With r2SCAN with the gap of HSE06, with independent particles, we obtain for brownmillerite Al2Ca2O5 a maximum principal long-wavelength index of refraction of 1.76 and an effective single-oscillator energy of 11.8 eV.

With r2SCAN+rVV10 with the gap of HSE06, with independent particles, we obtain for BaCaPb (#62) a maximum principal long-wavelength index of refraction of 3.99 and an effective single-oscillator energy of 1.5 eV.

With r2SCAN with the gap of HSE06, with independent particles, we obtain for ordered Ba0.2Sr0.8TiO3 (#123) a maximum principal long-wavelength index of refraction of 2.24 and an effective single-oscillator energy of 7.2 eV.

Calculations on BaO5Ti2 (#5) with r2SCAN with the gap of HSE06, with independent particles yield a maximum principal long-wavelength index of refraction of 2.15 and an effective single-oscillator energy of 8.3 eV.

Calculations on K2Mg2O7Si2 (#162) with r2SCAN with the gap of HSE06, with independent particles yield a maximum principal long-wavelength index of refraction of 1.65 and an effective single-oscillator energy of 13.9 eV.

Calculations on cubic double perovskite AlO6Sr2Ta with r2SCAN with the gap of HSE06, with independent particles yield a maximum principal long-wavelength index of refraction of 1.98 and an effective single-oscillator energy of 9.9 eV.

Calculations on Ca3Ge2Li4N6 (#12) with r2SCAN with the gap of HSE06, with independent particles yield a maximum principal long-wavelength index of refraction of 2.19 and an effective single-oscillator energy of 7.5 eV.

Calculations on ordered Mg0.5Cd0.5GeAs2 (#82) with r2SCAN+rVV10 with the gap of HSE06, with independent particles yield a maximum principal long-wavelength index of refraction of 3.36 and an effective single-oscillator energy of 3.2 eV.

Calculations on BaZr(BO3)2 (R-3c) (gap: G0W0) with r2SCAN with the gap of G0W0@r2SCAN, with independent particles yield a maximum principal long-wavelength index of refraction of 1.74 and an effective single-oscillator energy of 12.6 eV.

Calculations on Sr3Hf2O7 (Cmcm) with r2SCAN with the gap of HSE06, with independent particles yield a maximum principal long-wavelength index of refraction of 1.93 and an effective single-oscillator energy of 10.3 eV.

Calculations on Zn2Ge3O8 (P4332) with r2SCAN with the gap of HSE06, with independent particles yield a maximum principal long-wavelength index of refraction of 1.85 and an effective single-oscillator energy of 11.0 eV.

Calculations on cubic BaO3Ti (#221) with r2SCAN with the gap of HSE06, with independent particles yield a maximum principal long-wavelength index of refraction of 2.31 and an effective single-oscillator energy of 6.9 eV.

With r2SCAN with the gap of HSE06, with independent particles, we obtain for Ba6O8Zr (#225) a maximum principal long-wavelength index of refraction of 1.88 and an effective single-oscillator energy of 9.1 eV.

Calculations on O7Sn2Sr3 (#63) with r2SCAN with the gap of HSE06, with independent particles yield a maximum principal long-wavelength index of refraction of 1.89 and an effective single-oscillator energy of 9.9 eV.

With r2SCAN with the gap of HSE06, with independent particles, we obtain for pseudowollastonite-type GeO3Sr (#15) a maximum principal long-wavelength index of refraction of 1.72 and an effective single-oscillator energy of 11.0 eV.

With r2SCAN with the gap of HSE06, with independent particles, we obtain for AuLaO3 (#57) a maximum principal long-wavelength index of refraction of 2.36 and an effective single-oscillator energy of 7.0 eV.